Simulation summary

elementary step CH3CH2OH* → CH3CHOH* + H* on PF3-covered Mo(110) with 3.6 preadsorbed PF3 per nm², 1.12 nm² cell
functional: rev-vdW-DF2
C-H distance in the transition state (breaking bond): 1.55 Å
magnitude of the transition state's imaginary frequency (rigid slab): 986 cm-1
net Bader charge on the adsorbate in the transition state: -0.28 e
zero-point correction to the forward barrier: -0.20 eV

vapor-phase conversion of VCl4 to V(N(CH3)2)Cl3 by protonolysis with HN(CH3)2 (byproduct HCl)
functional: r2SCAN-D4//ωB97X-D3(BJ)
remark: the same calculation in ωB97M-V missed its lab check on activation energies
activation enthalpy at 298 K (from separated reactants, doublet path): 7.9 kJ/mol

hexagonal gallium nitride, P substitutional on N paired with a Mg substitutional on Ga (PN–MgGa), charge 0, spin 1/2, about C3v symmetry, nucleus: Ga with 4 N at 1.91 to 1.96 Å, 3.74 Å from the atom with the most spin, mean of 6 alike
functional: DD-PBE0 on HSE06 geometries
quadrupole coupling eQVzz/h of ⁶⁹Ga: -11.0 MHz
net spin on the atom (in its Voronoi cell): -0.001 electrons

benzene adsorbed on bare monoclinic HfO2(-111), coverage 0.76 per nm², intact
functional: r2SCAN+rVV10
shortest bond from adsorbate C to surface Hf: 3.01 Å

orthorhombic ordered Mg0.5Zn0.5O (Pmc21), Be substitutional on Zn (BeZn), an ordered alloy
functional: DD-RSH-CAM
emission width at 300 K (electron capture at charge +1): 0.76 eV

amorphous In-Ga-Zn oxide (In:Ga:Zn = 4:2:3), O atom (bonded to 1 In and 2 Zn; to 2 In and 2 Zn without the defect; 2.51 Å from the defect) at an O vacancy with one H 2.7 Å away (charge -1; as H on metal; the missing O was bonded to 1 In, 1 Ga and 1 Zn; the metals nearest to the vacant site are Zn at 1.8 Å, In at 1.8 Å, In at 2.8 Å, In at 2.9 Å and Ga at 3.1 Å)
functional: DFT-r2SCAN
remark: not checked against measurements; a learned potential made the glass; metals trap two of the electrons, and in HSE06 such forms are almost never as stable as charge +1; without the cell's charged background, about 0.2 eV higher per unit of positive charge; with the core hole its sign may differ
initial-state O 1s binding-energy shift (relative to its element's mean in the defect-free film): -0.20 eV
initial-state O 1s binding-energy shift (relative to the same atom without the defect): -0.06 eV

OH-terminated m-ZrO2(-111) (4.5 bridging OH nm⁻²), Ta atom (bonded to 5 Cl, and to O of the surface) of intact adsorbed TaCl5, coverage 0.75 per nm²
functional: HSE06 ΔSCF on r2SCAN+rVV10 geometries
remark: not checked against measurements; a bond of the surface opens; less sure for a transition metal in a compound
core-level Ta 4f7/2 binding-energy shift (relative to Ta bonded to 5 Cl in gaseous TaCl5): -2.52 eV

hydroxylated (101) surface of α-cristobalite SiO2, 4.9 OH nm⁻², all single silanols, reaction O-H* + Cr(acac)3 → O-Cr(acac)2* + Hacac (first ligand exchange), 1.63 nm² cell
functional: r2SCAN+rVV10
remark: this method missed its lab check on barriers; the saddle may be that of another motion
activation barrier (from the adsorbed state): 1.31 eV
reverse barrier (from the adsorbed products): 1.11 eV

gas-phase dissociation Ni(OH)(hfac)⁺ → Ni(hfac)⁺ + OH, hfac: hexafluoroacetylacetonato
functional: ωB97M-V//ωB97X-D3(BJ)
remark: not checked against measurements; a ground state's spin is unsure; spin-contaminated
dissociation energy at 0 K: 1.98 eV

the aqueous cleavage of the Si-Ge bond of SiH2(GeH3)-GeH3 (a cluster model of SiGe) by HF, 4 further explicit waters, etchant at 1 mol/L, associative path
functional: PBE0-D3(BJ)/SMD//B3LYP-D4
remark: this method missed its lab check; the change with temperature is unreliable; a structure keeps a stray imaginary mode; ωB97M-V's barriers for Ge and SiGe are far above those from measured etch rates
log10 of the Eyring rate per bond in s⁻¹ (80 °C, 1 mol/L of etchant): -3.5

hydroxylated α-Al2O3(0001), with 15.3 bridging OH per nm², band of the Al-O stretch of OH bonded to two Al and Hf (one mode per cell) at the reacting site before the step O-HfCl3* + H2O → O-HfCl2(OH)* + HCl (earlier: HfCl4 binds at O-H and loses Cl as HCl), 1.4 nm² cell
functional: rev-vdW-DF2
mean length of the stretching bonds: 1.870 Å

initially bare Si-Co-Si-trilayer-terminated CoSi2(111) after adsorption of 0.9 Cl per nm², removal of one surface atom as Co(g), 1.10 nm² cell
functional: r2SCAN+rVV10
remark: not checked against measurements; an upper bound
removal energy (at the easiest site found, with any ligands taken from the surface): 6.00 eV